Relaxed structures from a DFT study of these cases:
- a Si dangling bond (backed by two Si and one O) with added S near the interface of HfO2/SiO2 on Si(001)
- a Si dangling bond (backed by two Si and one O) near the interface of HfO2/SiO2 on Si(001)

They can include metastable forms and reference structures, such as a clean host or a free molecule. Learned potentials proposed many of the starting structures, and made any amorphous part.

A periodic cell (H3Hf33O130SSi122, charge +2, net moment 1 μB), relaxed in r2SCAN:
289
Lattice="10.8885 0 0 0 10.8885 0 1.0762 -0.3654 37.9438" pbc="T T T"
O 2.897 8.22 0.094
O 2.849 2.726 0.183
Si 4.024 3.854 0.248
O 8.288 8.116 0.237
Si 4.095 9.311 0.223
Si 9.435 9.264 0.225
Si 1.59 1.717 0.36
Si 1.911 6.966 0.361
Si 7.183 6.954 0.442
Si 7.537 1.826 0.525
Si 9.207 3.594 0.582
Si 2.845 0.011 1.561
Si 5.671 2.768 1.631
Si 0.189 8.116 1.552
Si 8.454 0.015 1.696
Si 2.994 5.423 1.728
Si 5.607 8.153 1.727
Si 8.3 5.372 1.799
Si 0.095 2.733 1.855
Si 4.265 1.351 2.926
Si 9.748 6.784 2.997
Si 1.522 9.508 2.95
Si 7 9.557 3.002
Si 1.548 4.117 3.063
Si 6.907 4.088 3.139
Si 4.303 6.785 3.107
Si 9.759 1.272 3.178
Si 5.611 0.012 4.371
Si 2.919 2.699 4.373
Si 8.33 2.692 4.441
Si 0.188 5.463 4.436
Si 2.884 8.176 4.383
Si 8.366 8.154 4.371
Si 5.62 5.446 4.525
Si 0.246 10.811 4.473
Si 4.265 9.528 5.746
Si 1.586 1.343 5.775
Si 6.963 1.342 5.769
Si 4.234 4.055 5.79
Si 9.713 4.072 5.77
Si 1.546 6.821 5.768
Si 7.026 6.818 5.793
Si 9.718 9.481 5.777
Si 8.346 -0.022 7.115
Si 5.62 2.708 7.142
Si 11.086 2.706 7.133
Si 2.891 5.448 7.134
Si 5.637 8.175 7.14
Si 2.933 -0.005 7.162
Si 8.368 5.432 7.164
Si 11.071 8.138 7.162
Si 9.697 1.342 8.472
Si 4.294 1.359 8.52
Si 1.543 4.094 8.489
Si 6.98 4.063 8.496
Si 4.275 6.789 8.487
Si 9.721 6.79 8.531
Si 1.55 9.507 8.493
Si 7.008 9.526 8.499
Si 11.037 -0.041 9.839
Si 2.936 2.765 9.849
Si 5.675 0.007 9.879
Si 8.329 2.688 9.865
Si 5.63 5.428 9.873
Si 11.079 5.426 9.89
Si 2.931 8.162 9.866
Si 8.347 8.157 9.889
Si 1.546 1.356 11.078
Si 9.667 4.069 11.198
Si 1.567 6.804 11.219
Si 6.97 6.797 11.232
Si 4.338 9.513 11.2
Si 7.007 1.339 11.293
Si 4.3 4.085 11.28
Si 9.687 9.518 11.271
Si 2.95 0.067 12.43
Si 11.046 2.638 12.456
Si 8.323 5.439 12.606
Si 2.947 5.501 12.619
Si 11.091 8.153 12.596
Si 8.31 -0.06 12.713
Si 5.661 2.712 12.68
Si 5.665 8.167 12.656
Si 1.512 4.032 13.717
Si 1.653 9.58 13.758
Si 9.771 1.3 13.93
Si 9.721 6.796 13.946
Si 4.266 1.294 13.95
Si 6.995 4.099 14.048
Si 4.228 6.91 14.055
Si 6.985 9.467 14.174
Si 2.607 2.516 15.096
Si 10.933 5.17 15.11
Si 0.543 0.162 15.202
Si 8.716 2.937 15.23
Si 5.824 5.753 15.349
Si 3.261 8.763 15.263
Si 5.087 10.396 15.277
Si 8.237 7.831 15.495
O 1.546 1.38 15.598
O 9.836 4.059 15.665
O 7.049 6.748 15.748
H 0.845 5.797 16.179
O 3.034 3.34 16.412
O 8.174 2.151 16.538
O 11.191 10.22 16.581
H 5.377 -0.057 16.671
O 5.066 5.431 16.738
O 2.472 8.635 16.708
O 8.906 8.089 16.959
Si 1.272 9.345 17.585
O 6.476 3.583 17.811
Si 7.836 2.724 18.034
Si 2.574 3.377 17.98
O 10.014 5.899 17.962
O 1.052 3.976 18.07
Si 5.304 4.651 18.142
Si 9.772 7.483 18.222
O 11.214 8.219 18.236
O 2.667 1.878 18.541
O 9.214 3.468 18.489
O 3.821 4.196 18.642
Si 10.487 4.495 18.665
O 1.958 10.259 18.711
O 7.37 1.543 18.995
O 5.953 5.57 19.291
Si 2.068 0.767 19.548
O 8.982 7.729 19.627
O 0.57 1.297 19.891
O 6.659 10.082 19.979
O 10.718 4.77 20.218
Si 7.518 0.556 20.265
O 9.126 0.298 20.376
Si 6.396 5.206 20.819
O 2.946 0.597 20.876
Si 10.375 1.055 21.047
O 7.838 4.54 21.058
Si 9.197 8.009 21.226
Hf 5.994 8.826 21.336
O 5.289 4.173 21.433
O 6.398 6.686 21.497
O 10.384 8.968 21.531
O 7.096 1.207 21.666
O 3.256 5.771 21.651
Hf 9.714 4.482 21.846
O 4.14 8.246 21.837
O 10.023 2.441 21.882
O 9.322 6.601 22.075
O 1.547 7.709 22.135
O 7.869 8.602 22.056
O 2.862 3.154 22.162
Si 3.893 4.383 22.192
O 11.004 0.29 22.328
Si 3.014 7.203 22.352
O 5.371 10.31 22.583
Hf 3.164 1.052 22.802
O 11.297 4.833 23.135
Hf 0.689 9.247 23.105
Hf 7.588 6.671 23.338
O 2.575 9.971 23.276
Hf 6.581 0.865 23.557
O 4.914 1.988 23.591
O 1.585 1.825 23.714
O 3.84 4.625 23.845
O 6.474 5.039 23.805
O 8.864 4.885 23.936
Hf 10.432 1.553 23.958
O 8.409 2.007 24.003
O 3.35 7.235 24.027
O 5.878 7.651 24.011
Hf 4.427 9.22 24.131
Hf 1.847 3.843 24.165
O 11.464 7.846 24.643
Hf 10.434 6.051 24.729
O 10.638 10.615 24.725
O 8.738 7.478 24.783
O 6.215 10.164 24.899
O 3.714 0.358 25.04
Hf 7.502 3.63 25.003
Hf 5.041 5.951 24.969
O 11.002 3.094 25.246
O 1.385 5.499 25.455
O 6.586 1.692 25.553
Hf 4.548 2.227 25.724
O 2.717 3.027 25.887
O 5.588 4.038 25.916
Hf 2.154 7.338 25.995
O 3.716 8.792 26.024
O 6.701 6.296 26.306
O 3.762 6.05 26.493
O 8.601 9.791 26.515
O 9.794 6.013 26.6
Hf 6.815 -0.233 26.766
O 1.455 0.795 26.839
Hf 8.299 7.611 26.779
Hf 10.52 10.438 26.777
O 7.997 3.781 26.893
O 1.28 9.139 26.854
Hf 3.018 10.495 26.894
O 9.925 1.473 27.017
Hf 0.94 2.736 27.145
O 4.689 0.905 27.345
O 6.505 8.824 27.561
Hf 6.51 4.94 27.878
O 9.977 7.967 28.008
O 1.935 6.917 28.054
O 7.269 1.147 28.192
O 10.392 3.933 28.192
O 2.246 3.814 28.305
Hf 8.876 2.517 28.357
O 4.906 3.678 28.436
Hf 3.378 5.497 28.471
O 8.026 6.192 28.535
Hf 9.96 5.878 28.734
O 5.225 6.405 28.838
O 2.78 9.725 28.849
O 10.626 10.354 28.863
Hf 0.841 8.535 28.958
Hf 5.598 1.895 29.191
O 0.939 1.888 29.333
O 7.299 3.491 29.389
Hf 5.773 8.341 29.393
O 5.404 10.487 29.644
O 3.735 1.517 29.899
O 11.069 6.97 30.109
Hf 2.37 2.991 30.18
O 9.288 1.91 30.258
O 2.911 5.147 30.365
O 7.391 8.221 30.372
Hf 3.601 10.366 30.507
Hf 10.908 0.518 30.561
O 9.54 4.697 30.721
O 4.417 8.488 30.909
O 0.953 9.389 30.869
O 5.861 2.516 31.229
Hf 7.935 3.27 31.366
O 1.952 0.883 31.599
O 1.068 3.722 31.627
Si 10.592 4.54 31.926
Si 7.719 8.431 31.939
O 3.512 3.413 32.052
O 7.072 4.948 32.06
Hf 11.174 7.897 32.107
O 9.183 7.878 32.213
O 9.895 0.107 32.254
O 2.407 7.25 32.269
O 7.465 9.979 32.313
Hf 2.528 5.222 32.424
Si 4.835 2.624 32.492
O 7.827 1.74 32.618
O 11.247 5.847 32.599
O 3.219 9.865 32.709
O 6.513 7.611 32.76
Si 8.424 0.275 32.894
O 4.261 1.156 32.908
O 4.724 5.971 32.946
Si 2.753 0.502 32.98
O 9.783 3.628 33.041
Hf 4.067 7.989 32.978
Si 6.375 5.96 33.072
O 5.436 3.35 33.833
O 11.214 8.725 33.929
O 1.922 0.807 34.302
O 2.408 5.188 34.405
O 8.308 0.113 34.526
O 7.188 5.836 34.492
Si 9.996 3.483 34.686
O 3.392 7.607 34.836
O 11.51 2.917 35.078
O 8.789 2.581 35.228
Si 5.119 2.822 35.344
O 9.667 4.954 35.266
O 9.245 7.491 35.259
Si 10.753 8.138 35.337
Si 1.955 1.988 35.408
O 3.494 2.553 35.358
Si 8.487 6.072 35.431
Si 2.414 6.44 35.414
Si 7.841 1.292 35.513
O 6.233 1.634 35.529
O 11.808 6.986 35.765
S 6.202 9.408 36.518
O 5.414 3.828 36.618
O 10.791 9.223 36.602
O 1.844 1.291 36.889
O 2.83 5.839 36.894
O 8.252 0.865 37.016
O 7.874 5.96 36.952
H 10.788 3.679 37.216

A periodic cell (H3Hf33O130SSi122, charge +3), relaxed in r2SCAN:
289
Lattice="10.8885 0 0 0 10.8885 0 1.0762 -0.3654 37.9438" pbc="T T T"
O 2.9 8.225 0.112
O 2.852 2.725 0.203
Si 4.03 3.855 0.238
Si 4.104 9.306 0.183
Si 9.436 9.27 0.214
Si 1.593 1.717 0.343
Si 1.911 6.964 0.349
O 8.286 8.124 0.255
Si 7.183 6.959 0.426
Si 7.54 1.829 0.507
Si 9.212 3.597 0.561
Si 0.191 8.117 1.544
Si 2.852 0.007 1.577
Si 5.677 2.769 1.626
Si 8.456 0.02 1.691
Si 2.995 5.424 1.721
Si 5.612 8.148 1.744
Si 8.305 5.367 1.803
Si 0.091 2.733 1.858
Si 4.276 1.353 2.926
Si 9.75 6.79 2.991
Si 1.52 9.502 2.952
Si 7.004 9.566 3.001
Si 1.554 4.116 3.056
Si 6.907 4.086 3.14
Si 4.296 6.781 3.111
Si 9.755 1.272 3.179
Si 5.614 0.014 4.375
Si 2.92 2.698 4.371
Si 8.329 2.693 4.444
Si 0.187 5.461 4.431
Si 2.881 8.175 4.388
Si 8.368 8.153 4.369
Si 5.62 5.444 4.526
Si 0.246 10.811 4.472
Si 4.265 9.527 5.748
Si 1.587 1.342 5.775
Si 6.964 1.342 5.774
Si 4.235 4.053 5.791
Si 9.713 4.072 5.77
Si 1.544 6.818 5.77
Si 7.025 6.818 5.793
Si 9.718 9.482 5.778
Si 8.345 -0.024 7.117
Si 5.62 2.707 7.144
Si 11.086 2.705 7.132
Si 2.892 5.447 7.135
Si 5.636 8.174 7.14
Si 2.933 -0.005 7.162
Si 8.368 5.432 7.162
Si 11.07 8.138 7.161
Si 9.698 1.341 8.473
Si 4.293 1.358 8.521
Si 1.544 4.092 8.489
Si 6.98 4.064 8.497
Si 4.276 6.787 8.488
Si 9.719 6.79 8.531
Si 1.55 9.507 8.493
Si 7.007 9.524 8.501
Si 11.036 -0.042 9.842
Si 5.674 0.005 9.883
Si 8.329 2.686 9.867
Si 2.935 2.764 9.852
Si 5.631 5.426 9.878
Si 11.08 5.428 9.889
Si 2.931 8.162 9.868
Si 8.347 8.153 9.892
Si 1.546 1.352 11.079
Si 9.668 4.07 11.194
Si 1.568 6.804 11.217
Si 6.969 6.797 11.234
Si 4.339 9.509 11.201
Si 7.007 1.337 11.295
Si 4.299 4.083 11.281
Si 9.685 9.515 11.271
Si 2.948 0.067 12.445
Si 11.047 2.64 12.466
Si 8.327 5.436 12.617
Si 2.946 5.501 12.623
Si 11.089 8.15 12.602
Si 8.307 -0.065 12.719
Si 5.659 2.709 12.687
Si 5.667 8.166 12.668
Si 1.51 4.038 13.72
Si 1.655 9.57 13.76
Si 9.771 1.293 13.927
Si 4.268 1.291 13.959
Si 6.995 4.095 14.048
Si 9.724 6.792 13.951
Si 4.222 6.912 14.055
Si 6.983 9.467 14.181
Si 2.604 2.522 15.111
Si 10.939 5.171 15.133
Si 0.543 0.157 15.222
Si 8.718 2.93 15.252
Si 3.26 8.763 15.288
Si 5.091 10.401 15.3
Si 5.821 5.751 15.369
Si 8.241 7.829 15.512
O 1.542 1.381 15.589
O 9.841 4.053 15.66
O 7.051 6.746 15.737
H 0.855 5.797 16.199
O 3.027 3.347 16.419
O 8.17 2.143 16.548
O 11.196 10.21 16.588
H 5.389 -0.05 16.691
O 5.057 5.437 16.747
O 2.468 8.626 16.72
O 8.908 8.087 16.967
Si 1.271 9.338 17.61
O 6.476 3.59 17.791
Si 7.828 2.725 18.049
Si 2.569 3.377 17.995
O 10.01 5.894 17.953
O 1.047 3.977 18.069
Si 5.303 4.651 18.155
Si 9.769 7.474 18.239
O 11.211 8.211 18.244
O 2.663 1.872 18.534
O 9.212 3.467 18.483
O 3.82 4.194 18.647
Si 10.483 4.494 18.677
O 1.962 10.259 18.717
O 7.347 1.55 19.004
O 5.958 5.57 19.293
Si 2.071 0.77 19.56
O 8.973 7.72 19.632
O 0.572 1.298 19.891
O 6.657 10.079 19.975
O 10.715 4.778 20.221
Si 7.515 0.551 20.269
O 9.126 0.306 20.353
Si 6.4 5.208 20.826
O 2.955 0.598 20.878
Si 10.37 1.057 21.045
O 7.841 4.536 21.049
Si 9.195 8.011 21.233
Hf 5.992 8.83 21.345
O 5.29 4.175 21.43
O 6.405 6.69 21.496
O 10.388 8.968 21.515
O 3.255 5.769 21.646
O 7.103 1.198 21.672
O 4.138 8.243 21.821
O 10.02 2.444 21.875
Hf 9.71 4.482 21.858
O 9.32 6.603 22.078
O 1.546 7.709 22.128
O 7.871 8.609 22.061
O 2.865 3.152 22.159
Si 3.893 4.383 22.192
O 10.992 0.289 22.326
Si 3.013 7.203 22.346
O 5.364 10.315 22.585
Hf 3.168 1.053 22.811
O 11.298 4.835 23.133
Hf 0.688 9.245 23.099
Hf 7.587 6.679 23.345
O 2.572 9.97 23.273
Hf 6.581 0.864 23.564
O 4.917 1.993 23.595
O 1.582 1.825 23.709
O 3.839 4.627 23.843
O 6.475 5.043 23.8
O 8.864 4.886 23.933
Hf 10.43 1.552 23.959
O 8.408 2.01 24.001
O 3.351 7.238 24.021
O 5.876 7.657 24.006
Hf 4.423 9.223 24.134
Hf 1.846 3.843 24.164
O 11.465 7.845 24.637
Hf 10.435 6.051 24.73
O 10.637 10.614 24.722
O 8.742 7.482 24.784
O 6.212 10.164 24.9
O 3.711 0.36 25.035
Hf 7.5 3.632 25.001
Hf 5.039 5.953 24.965
O 11.001 3.096 25.243
O 1.386 5.499 25.454
O 6.587 1.692 25.557
Hf 4.548 2.231 25.727
O 2.716 3.027 25.884
O 5.588 4.041 25.911
Hf 2.153 7.339 25.992
O 3.714 8.793 26.024
O 6.702 6.296 26.299
O 3.762 6.052 26.49
O 8.598 9.792 26.514
O 9.794 6.011 26.6
Hf 6.813 -0.235 26.767
O 1.452 0.797 26.837
Hf 8.297 7.613 26.779
Hf 10.517 10.439 26.773
O 7.997 3.782 26.891
O 1.277 9.139 26.85
Hf 3.014 10.497 26.891
O 9.923 1.475 27.011
Hf 0.938 2.738 27.141
O 4.687 0.904 27.343
O 6.507 8.818 27.559
Hf 6.507 4.941 27.872
O 9.975 7.966 28.007
O 1.931 6.916 28.051
O 7.267 1.145 28.193
O 10.39 3.932 28.192
O 2.245 3.813 28.303
Hf 8.874 2.516 28.351
O 4.904 3.674 28.427
Hf 3.375 5.498 28.465
O 8.023 6.192 28.532
Hf 9.957 5.877 28.73
O 5.223 6.402 28.835
O 2.775 9.724 28.843
O 10.623 10.354 28.86
Hf 0.839 8.535 28.952
Hf 5.596 1.896 29.184
O 0.937 1.887 29.331
O 7.295 3.491 29.385
Hf 5.775 8.336 29.388
O 5.4 10.479 29.636
O 3.736 1.515 29.899
O 11.065 6.971 30.109
Hf 2.369 2.989 30.175
O 9.283 1.91 30.256
O 2.912 5.147 30.362
O 7.392 8.221 30.371
Hf 3.599 10.363 30.497
Hf 10.905 0.518 30.555
O 9.536 4.695 30.723
O 4.414 8.483 30.904
O 0.953 9.389 30.865
O 5.861 2.513 31.226
Hf 7.933 3.268 31.357
O 1.951 0.884 31.596
O 1.068 3.723 31.624
Si 10.591 4.54 31.923
Si 7.717 8.434 31.936
O 3.511 3.412 32.051
O 7.073 4.947 32.06
Hf 11.17 7.896 32.095
O 9.18 7.881 32.221
O 9.894 0.106 32.252
O 2.403 7.25 32.266
O 7.461 9.982 32.312
Hf 2.525 5.222 32.413
Si 4.835 2.624 32.485
O 7.828 1.746 32.626
O 11.244 5.847 32.599
O 3.222 9.866 32.706
O 6.51 7.614 32.758
Si 8.424 0.277 32.887
O 4.261 1.161 32.917
O 4.723 5.971 32.944
Si 2.755 0.503 32.973
O 9.788 3.627 33.043
Hf 4.067 7.989 32.962
Si 6.373 5.962 33.063
O 5.436 3.353 33.828
O 11.222 8.722 33.926
O 1.924 0.808 34.299
O 2.405 5.188 34.402
O 8.312 0.111 34.523
O 7.188 5.839 34.489
Si 9.999 3.484 34.682
O 3.398 7.612 34.836
O 11.511 2.92 35.087
O 8.797 2.583 35.242
Si 5.121 2.822 35.333
O 9.67 4.954 35.271
O 9.251 7.492 35.267
Si 10.761 8.137 35.328
Si 1.957 1.991 35.396
O 3.497 2.554 35.37
Si 8.49 6.072 35.417
Si 2.419 6.444 35.401
Si 7.843 1.295 35.5
O 6.235 1.636 35.531
O 11.816 6.993 35.779
S 6.226 9.4 36.506
O 5.416 3.826 36.615
O 10.789 9.227 36.597
O 1.844 1.291 36.884
O 2.842 5.84 36.886
O 7.875 5.961 36.946
O 8.245 0.859 37.011
H 10.81 3.703 37.21

A periodic cell (H3Hf33O130SSi122, charge +1, net moment 2 μB), relaxed in r2SCAN:
289
Lattice="10.8885 0 0 0 10.8885 0 1.0762 -0.3654 37.9438" pbc="T T T"
O 2.886 8.215 0.07
O 2.852 2.72 0.157
O 8.291 8.107 0.212
Si 4.082 9.308 0.227
Si 9.434 9.26 0.239
Si 4.024 3.851 0.261
Si 1.591 1.716 0.371
Si 1.904 6.964 0.379
Si 7.534 1.824 0.542
Si 7.181 6.954 0.455
Si 9.201 3.59 0.596
Si 2.84 0.01 1.553
Si 5.669 2.767 1.63
Si 0.185 8.115 1.553
Si 8.455 0.012 1.696
Si 2.994 5.421 1.726
Si 5.6 8.158 1.714
Si 8.293 5.374 1.798
Si 0.098 2.731 1.851
Si 4.261 1.348 2.929
Si 9.745 6.782 3.005
Si 1.522 9.505 2.953
Si 6.997 9.555 3.005
Si 1.546 4.118 3.07
Si 6.907 4.085 3.143
Si 4.306 6.784 3.107
Si 9.762 1.27 3.179
Si 5.608 0.008 4.365
Si 2.918 2.697 4.366
Si 8.331 2.689 4.434
Si 0.189 5.464 4.435
Si 2.886 8.173 4.375
Si 8.362 8.154 4.365
Si 5.619 5.447 4.521
Si 0.248 10.809 4.469
Si 4.264 9.525 5.746
Si 1.588 1.342 5.775
Si 6.961 1.34 5.765
Si 4.233 4.053 5.787
Si 9.712 4.07 5.769
Si 1.547 6.823 5.768
Si 7.026 6.817 5.795
Si 9.716 9.48 5.775
Si 8.344 -0.023 7.107
Si 5.62 2.707 7.134
Si 11.086 2.705 7.126
Si 2.892 5.449 7.127
Si 5.636 8.174 7.135
Si 2.933 -0.006 7.157
Si 8.368 5.432 7.158
Si 11.071 8.139 7.155
Si 9.697 1.341 8.469
Si 4.295 1.359 8.517
Si 1.544 4.094 8.485
Si 6.979 4.063 8.492
Si 4.274 6.788 8.485
Si 9.722 6.789 8.529
Si 1.55 9.506 8.491
Si 7.008 9.526 8.496
Si 11.037 -0.041 9.831
Si 2.937 2.765 9.84
Si 5.676 0.006 9.872
Si 8.329 2.688 9.855
Si 5.63 5.427 9.865
Si 11.08 5.426 9.884
Si 2.931 8.161 9.859
Si 8.348 8.157 9.881
Si 1.546 1.358 11.072
Si 9.666 4.068 11.193
Si 1.567 6.803 11.216
Si 6.97 6.797 11.225
Si 4.337 9.515 11.196
Si 7.009 1.34 11.288
Si 4.3 4.086 11.275
Si 9.687 9.518 11.267
Si 2.95 0.068 12.418
Si 11.046 2.638 12.444
Si 8.323 5.44 12.593
Si 2.948 5.5 12.612
Si 5.665 8.166 12.645
Si 11.093 8.155 12.588
Si 8.312 -0.058 12.705
Si 5.662 2.712 12.67
Si 1.513 4.029 13.712
Si 1.653 9.585 13.754
Si 4.265 1.295 13.942
Si 9.771 1.303 13.929
Si 9.72 6.797 13.939
Si 6.996 4.101 14.042
Si 4.232 6.907 14.052
Si 6.986 9.466 14.165
Si 2.608 2.512 15.084
Si 10.93 5.168 15.093
Si 0.544 0.166 15.188
Si 8.716 2.942 15.214
Si 3.262 8.761 15.248
Si 5.829 5.753 15.335
Si 5.084 10.391 15.262
Si 8.234 7.831 15.482
O 1.55 1.38 15.605
O 9.835 4.063 15.671
O 7.049 6.749 15.757
H 0.839 5.796 16.167
O 3.038 3.334 16.408
O 8.175 2.16 16.533
O 11.19 10.229 16.577
H 5.368 -0.062 16.659
O 5.077 5.422 16.732
O 2.475 8.639 16.703
O 8.904 8.09 16.955
Si 1.273 9.351 17.569
O 6.476 3.574 17.837
Si 7.844 2.722 18.026
Si 2.578 3.378 17.969
O 10.017 5.904 17.972
O 1.056 3.977 18.074
Si 5.305 4.651 18.135
Si 9.774 7.491 18.211
O 11.214 8.229 18.234
O 2.669 1.884 18.548
O 9.217 3.47 18.497
O 3.821 4.199 18.64
Si 10.491 4.496 18.659
O 1.957 10.259 18.708
O 7.394 1.534 18.99
O 5.948 5.572 19.292
Si 2.067 0.766 19.54
O 8.988 7.736 19.627
O 0.568 1.295 19.892
O 6.659 10.084 19.985
O 10.72 4.765 20.218
Si 7.522 0.558 20.266
O 9.126 0.289 20.401
Si 6.393 5.204 20.815
O 2.94 0.597 20.876
Si 10.38 1.053 21.052
O 7.836 4.542 21.066
Si 9.198 8.008 21.223
Hf 5.996 8.822 21.333
O 5.289 4.172 21.437
O 6.394 6.683 21.5
O 10.38 8.967 21.548
O 7.089 1.214 21.664
O 3.256 5.772 21.656
Hf 9.716 4.482 21.84
O 4.141 8.247 21.849
O 10.026 2.439 21.89
O 9.324 6.599 22.076
O 1.547 7.708 22.143
O 7.868 8.596 22.055
O 2.86 3.156 22.166
Si 3.892 4.383 22.194
O 11.016 0.292 22.334
Si 3.014 7.203 22.359
O 5.378 10.306 22.585
Hf 3.16 1.051 22.798
O 11.296 4.831 23.139
Hf 0.69 9.248 23.112
Hf 7.588 6.666 23.336
O 2.578 9.971 23.281
Hf 6.582 0.865 23.554
O 4.911 1.984 23.591
O 1.588 1.826 23.721
O 3.841 4.624 23.848
O 6.474 5.036 23.81
O 8.864 4.885 23.942
Hf 10.434 1.554 23.961
O 8.41 2.004 24.006
O 3.351 7.233 24.034
O 5.88 7.647 24.018
Hf 4.431 9.219 24.133
Hf 1.847 3.843 24.169
O 11.463 7.846 24.65
Hf 10.433 6.051 24.732
O 10.638 10.616 24.73
O 8.736 7.476 24.785
O 6.218 10.164 24.901
O 3.717 0.355 25.047
Hf 7.502 3.629 25.007
Hf 5.043 5.949 24.975
O 11.004 3.092 25.252
O 1.385 5.499 25.458
O 6.586 1.692 25.553
Hf 4.547 2.223 25.726
O 2.719 3.027 25.892
O 5.589 4.035 25.92
Hf 2.156 7.337 26.001
O 3.718 8.791 26.028
O 6.701 6.296 26.312
O 3.763 6.048 26.497
O 8.602 9.791 26.52
O 9.795 6.015 26.604
Hf 6.816 -0.232 26.769
O 1.458 0.794 26.843
Hf 8.3 7.61 26.784
Hf 10.522 10.437 26.784
O 7.999 3.781 26.896
O 1.283 9.139 26.86
Hf 3.021 10.493 26.902
O 9.927 1.472 27.024
Hf 0.944 2.735 27.154
O 4.693 0.904 27.348
O 6.503 8.828 27.566
Hf 6.512 4.939 27.885
O 9.979 7.968 28.011
O 1.94 6.919 28.058
O 7.27 1.15 28.194
O 10.394 3.935 28.194
O 2.249 3.815 28.309
Hf 8.879 2.517 28.364
O 4.909 3.681 28.443
Hf 3.382 5.497 28.479
O 8.028 6.194 28.539
Hf 9.962 5.878 28.743
O 5.227 6.407 28.842
O 2.784 9.727 28.857
O 10.628 10.354 28.868
Hf 0.843 8.535 28.967
Hf 5.6 1.896 29.201
O 0.941 1.89 29.334
O 7.304 3.494 29.393
Hf 5.771 8.345 29.402
O 5.408 10.495 29.654
O 3.735 1.521 29.898
O 11.074 6.969 30.11
Hf 2.37 2.995 30.188
O 9.293 1.912 30.26
O 2.911 5.147 30.369
O 7.39 8.221 30.375
Hf 3.604 10.369 30.519
Hf 10.911 0.518 30.569
O 9.544 4.701 30.722
O 4.418 8.493 30.915
O 0.951 9.389 30.875
O 5.86 2.523 31.231
Hf 7.937 3.275 31.376
O 1.952 0.884 31.599
O 1.067 3.721 31.632
Si 10.592 4.541 31.931
Si 7.721 8.429 31.943
O 3.513 3.414 32.054
O 7.069 4.952 32.059
Hf 11.178 7.9 32.125
O 9.186 7.874 32.206
O 9.894 0.11 32.256
O 2.41 7.252 32.274
O 7.47 9.977 32.314
Hf 2.531 5.224 32.438
Si 4.836 2.627 32.499
O 7.824 1.736 32.609
O 11.25 5.849 32.601
O 3.213 9.865 32.713
O 6.514 7.611 32.762
Si 8.424 0.275 32.902
O 4.262 1.152 32.894
Si 2.751 0.505 32.986
O 9.776 3.63 33.039
O 4.723 5.974 32.95
Hf 4.065 7.991 33.002
Si 6.375 5.96 33.08
O 5.436 3.35 33.837
O 11.205 8.73 33.935
O 1.918 0.811 34.302
O 2.408 5.188 34.409
O 8.307 0.115 34.529
O 7.186 5.833 34.495
Si 9.992 3.482 34.693
O 3.382 7.6 34.84
O 11.508 2.918 35.069
O 8.783 2.578 35.219
O 9.238 7.492 35.249
O 3.492 2.555 35.342
O 9.663 4.956 35.259
Si 10.743 8.142 35.35
Si 1.954 1.989 35.417
Si 5.118 2.825 35.357
Si 8.483 6.073 35.444
Si 2.404 6.433 35.432
Si 7.838 1.289 35.527
O 6.231 1.634 35.524
O 11.795 6.979 35.751
S 6.148 9.422 36.491
O 5.414 3.83 36.622
O 10.792 9.222 36.607
O 1.844 1.292 36.889
O 2.813 5.835 36.905
O 8.255 0.866 37.023
O 7.871 5.958 36.956
H 10.766 3.663 37.218
